Calculated properties

compound  space group  case  method  result
hexagonal YTa$_{7}$O$_{19}$  P$\bar{6}$c2  at 300 K  r²SCAN  cubic anharmonic force as a percentage of the harmonic force at classical thermal displacements 12; percentage contribution of four-phonon processes to the scattering of heat-carrying phonons 16; percentage contribution of tunneling to thermal conductivity 34
Cs2KAs  P63/mmc  at 300 K  r²SCAN+rVV10  cubic anharmonic force as a percentage of the harmonic force at classical thermal displacements 26; percentage contribution of four-phonon processes to the scattering of heat-carrying phonons 16; percentage contribution of tunneling to thermal conductivity 18
LaInS3  P21/m  at 600 K  r²SCAN+rVV10  cubic anharmonic force as a percentage of the harmonic force at classical thermal displacements 27; percentage contribution of four-phonon processes to the scattering of heat-carrying phonons 13; percentage contribution of tunneling to thermal conductivity 18
monazite SmPO$_{4}$  -  at 600 K  r²SCAN  cubic anharmonic force as a percentage of the harmonic force at classical thermal displacements 18; percentage contribution of four-phonon processes to the scattering of heat-carrying phonons 15; percentage contribution of tunneling to thermal conductivity 25
monoclinic CaBi$_{2}$O$_{4}$  C2/m  at 300 K  r²SCAN  cubic anharmonic force as a percentage of the harmonic force at classical thermal displacements 16; percentage contribution of four-phonon processes to the scattering of heat-carrying phonons 10; percentage contribution of tunneling to thermal conductivity 8
SrZnAsO  P-3m1  at 600 K  r²SCAN  cubic anharmonic force as a percentage of the harmonic force at classical thermal displacements 27; percentage contribution of four-phonon processes to the scattering of heat-carrying phonons 11; percentage contribution of tunneling to thermal conductivity 7
Ba2VO(PO4)2  C2/c  at 300 K  r²SCAN+U  cubic anharmonic force as a percentage of the harmonic force at classical thermal displacements 14; percentage contribution of four-phonon processes to the scattering of heat-carrying phonons 19; percentage contribution of tunneling to thermal conductivity 28
hexagonal Ba$_{3}$Te$_{2}$O$_{9}$  P6$_{3}$/mmc  at 600 K  r²SCAN  cubic anharmonic force as a percentage of the harmonic force at classical thermal displacements 20; percentage contribution of four-phonon processes to the scattering of heat-carrying phonons 17; percentage contribution of tunneling to thermal conductivity 31
orthorhombic RhSn$_{2}$  Cmce  at 300 K  r²SCAN  cubic anharmonic force as a percentage of the harmonic force at classical thermal displacements 20; percentage contribution of four-phonon processes to the scattering of heat-carrying phonons 6; percentage contribution of tunneling to thermal conductivity 6
Bi2MgPtO6  P21/c  at 600 K  r²SCAN  cubic anharmonic force as a percentage of the harmonic force at classical thermal displacements 20; percentage contribution of four-phonon processes to the scattering of heat-carrying phonons 9; percentage contribution of tunneling to thermal conductivity 26
orthorhombic Ba$_{2}$SrBi$_{2}$  Cmc2$_{1}$  at 600 K  r²SCAN+rVV10  cubic anharmonic force as a percentage of the harmonic force at classical thermal displacements 28; percentage contribution of four-phonon processes to the scattering of heat-carrying phonons 15; percentage contribution of tunneling to thermal conductivity 30
rhombohedral Bi$_{2}$SeS$_{2}$  R$\bar{3}$m  at 300 K  r²SCAN+rVV10  cubic anharmonic force as a percentage of the harmonic force at classical thermal displacements 20; percentage contribution of four-phonon processes to the scattering of heat-carrying phonons 9; percentage contribution of tunneling to thermal conductivity 6
orthorhombic Cs$_{2}$CdTe$_{2}$  Ibam  at 300 K  r²SCAN+rVV10  cubic anharmonic force as a percentage of the harmonic force at classical thermal displacements 29; percentage contribution of four-phonon processes to the scattering of heat-carrying phonons 11; percentage contribution of tunneling to thermal conductivity 13
orthorhombic BaIn$_{2}$O$_{4}$  Pnma  at 300 K  r²SCAN  cubic anharmonic force as a percentage of the harmonic force at classical thermal displacements 17; percentage contribution of four-phonon processes to the scattering of heat-carrying phonons 4; percentage contribution of tunneling to thermal conductivity 7
rhombohedral NaSmS$_{2}$  R$\bar{3}$m  at 300 K  r²SCAN  cubic anharmonic force as a percentage of the harmonic force at classical thermal displacements 20; percentage contribution of four-phonon processes to the scattering of heat-carrying phonons 10; percentage contribution of tunneling to thermal conductivity 2
trigonal K$_{2}$Sn$_{2}$Si$_{2}$O$_{7}$  P$\bar{3}$m1  at 300 K  r²SCAN  cubic anharmonic force as a percentage of the harmonic force at classical thermal displacements 16; percentage contribution of four-phonon processes to the scattering of heat-carrying phonons 14; percentage contribution of tunneling to thermal conductivity 6
orthorhombic PbMn$_{2}$SnO$_{8}$  Cmmm  at 600 K  r²SCAN+U  cubic anharmonic force as a percentage of the harmonic force at classical thermal displacements 19; percentage contribution of four-phonon processes to the scattering of heat-carrying phonons 13; percentage contribution of tunneling to thermal conductivity 6
monoclinic CrMo$_{2}$Se$_{4}$S$_{2}$  Pc  at 600 K  r²SCAN+rVV10  cubic anharmonic force as a percentage of the harmonic force at classical thermal displacements 18; percentage contribution of four-phonon processes to the scattering of heat-carrying phonons 5; percentage contribution of tunneling to thermal conductivity 1
rhombohedral CrMo$_{2}$Se$_{2}$S$_{4}$  R3m  at 600 K  r²SCAN+rVV10  cubic anharmonic force as a percentage of the harmonic force at classical thermal displacements 17; percentage contribution of four-phonon processes to the scattering of heat-carrying phonons 7; percentage contribution of tunneling to thermal conductivity 0.00
α-CoSO$_{4}$  -  at 300 K  r²SCAN+U  cubic anharmonic force as a percentage of the harmonic force at classical thermal displacements 13; percentage contribution of four-phonon processes to the scattering of heat-carrying phonons 10; percentage contribution of tunneling to thermal conductivity 4
wurtzite BeTe  -  at 600 K  r²SCAN  cubic anharmonic force as a percentage of the harmonic force at classical thermal displacements 24; percentage contribution of four-phonon processes to the scattering of heat-carrying phonons 27; percentage contribution of tunneling to thermal conductivity 0.00
half-Heusler TbPtSb  -  at 300 K  r²SCAN  cubic anharmonic force as a percentage of the harmonic force at classical thermal displacements 16; percentage contribution of four-phonon processes to the scattering of heat-carrying phonons 8; percentage contribution of tunneling to thermal conductivity 1
monoclinic Mg$_{2}$CdTe$_{3}$  Cc  at 300 K  r²SCAN+rVV10  cubic anharmonic force as a percentage of the harmonic force at classical thermal displacements 23; percentage contribution of four-phonon processes to the scattering of heat-carrying phonons 18
hP12-WB2  P63/mmc  at 300 K  r²SCAN  cubic anharmonic force as a percentage of the harmonic force at classical thermal displacements 13; percentage contribution of four-phonon processes to the scattering of heat-carrying phonons 3; percentage contribution of tunneling to thermal conductivity 0.00
rhombohedral CaGa$_{2}$As$_{2}$  R$\bar{3}$m  at 300 K  r²SCAN  cubic anharmonic force as a percentage of the harmonic force at classical thermal displacements 19; percentage contribution of four-phonon processes to the scattering of heat-carrying phonons 7; percentage contribution of tunneling to thermal conductivity 2
Sr2Mg2Sb3  C2/m  at 300 K  r²SCAN+rVV10  cubic anharmonic force as a percentage of the harmonic force at classical thermal displacements 21; percentage contribution of four-phonon processes to the scattering of heat-carrying phonons 10; percentage contribution of tunneling to thermal conductivity 6
tetragonal MgZn$_{2}$F$_{6}$  P4$_{2}$/mnm  at 300 K  r²SCAN  cubic anharmonic force as a percentage of the harmonic force at classical thermal displacements 22; percentage contribution of four-phonon processes to the scattering of heat-carrying phonons 9; percentage contribution of tunneling to thermal conductivity 9
orthorhombic CuCoPdO$_{4}$  Imma  at 600 K  r²SCAN+U  cubic anharmonic force as a percentage of the harmonic force at classical thermal displacements 20; percentage contribution of four-phonon processes to the scattering of heat-carrying phonons 13; percentage contribution of tunneling to thermal conductivity 5
rhombohedral In$_{6}$ReO$_{12}$  R$\bar{3}$  at 300 K  r²SCAN  cubic anharmonic force as a percentage of the harmonic force at classical thermal displacements 16; percentage contribution of four-phonon processes to the scattering of heat-carrying phonons 8; percentage contribution of tunneling to thermal conductivity 37
hexagonal BaGeSi$_{3}$O$_{9}$  P$\bar{6}$c2  at 300 K  r²SCAN  cubic anharmonic force as a percentage of the harmonic force at classical thermal displacements 13; percentage contribution of four-phonon processes to the scattering of heat-carrying phonons 8; percentage contribution of tunneling to thermal conductivity 11
orthorhombic ZnGaON  Pmc2$_{1}$  at 600 K  r²SCAN  cubic anharmonic force as a percentage of the harmonic force at classical thermal displacements 24; percentage contribution of four-phonon processes to the scattering of heat-carrying phonons 14; percentage contribution of tunneling to thermal conductivity 1
2-MnP$_{4}$  -  at 300 K  r²SCAN  cubic anharmonic force as a percentage of the harmonic force at classical thermal displacements 11; percentage contribution of four-phonon processes to the scattering of heat-carrying phonons 3; percentage contribution of tunneling to thermal conductivity 0.00